DFT results

crystal, space group, theory, cell volume per atom [Å³ per atom]
CrMoF6, Fm-3m, r²SCAN, 15.3